DFT results

| formula | system | theory | remark | log10 of the uptake selectivity for Cu(111) over SiO$_{2}$ (ratio of rates) at 150 °C | log10 of the uptake selectivity for Cu(111) over SiO$_{2}$ (ratio of rates) at 250 °C | log10 of the uptake selectivity for Cu(111) over SiO$_{2}$ (ratio of rates) at 350 °C |
|---|---|---|---|---|---|---|
| bare Cu(111) vs. a-SiO$_{2}$ (4.1 OH/nm²) | initial uptake of trihydrido(trimethylamine)aluminium with no inhibitor, at 10 Pa precursor | transition-state theory on r2SCAN+rVV10 (no better than guessing on published processes) | this method missed its lab check on sticking probabilities; first steps on ideal surfaces, not a film's selectivity; one patch of a glass that a learned potential made; the slab has a lower form; this approach missed its lab check on selectivity; uptake on Cu(111) may be too high | 0.0 | 0.0 | 0.1 |